When BeCN2 in I-4m2 (compare: structure) is calculated with PBE against the same structure, the energy in PBE above the lower structure in its try's report is 59 meV per atom.
We ran PBE against the same structure on Ca₂PtAu intermetallic in Fm-3m (compare: structure) and found that its energy in PBE above the lower structure in its try's report is 31 meV per atom.
When gadolinium hydroxide (Gd(OH)₃) in P2₁ (compare: structure) is calculated with PBE against the same structure, the energy in PBE above the lower structure in its try's report is 24 meV per atom.
When ZrCuZn intermetallic in Imma (compare: structure) is calculated with PBE against the same structure, the energy in PBE above the lower structure in its try's report is 50 meV per atom.
We ran PBE against the same structure on SrP2O6 in C2 (compare: structure) and found that its energy in PBE above the lower structure in its try's report is 39 meV per atom.
When platinum dioxide (PtO₂) in R-3m (compare: structure) is calculated with PBE against the same structure, the energy in PBE above the lower structure in its try's report is 1 meV per atom.
When lithium hydroxide (LiOH) in P4/nmm (compare: structure) is calculated with PBE against the same structure, the energy in PBE above the lower structure in its try's report is -10 meV per atom.
We ran PBE against the same structure on BaRh₂Zn intermetallic in R-3m (compare: structure) and found that its energy in PBE above the lower structure in its try's report is 27 meV per atom.
We ran PBE against the same structure on PdBi₂ intermetallic in Pnnm (compare: structure) and found that its energy in PBE above the lower structure in its try's report is 59 meV per atom.
When boron oxide (B₂O₃) in Fdd2 (compare: structure) is calculated with PBE against the same structure, the energy in PBE above the lower structure in its try's report is 4 meV per atom.